Computed values

crystal & symmetry & system & method & result \\
\hline
KTaMoO6 & R3m & gap: G0W0, wavelength: 285, thickness: 500 & G0W0@r2SCAN & theoretical band gap by G0W0 to which the spectrum is moved 2.78 eV; theoretical band gap by G0W0 2.78 eV \\
HfZrO2Se2 & R3, No. 146 & gap: G0W0, wavelength: 589, thickness: 500 & G0W0@r2SCAN & theoretical band gap by G0W0 to which the spectrum is moved 3.39 eV \\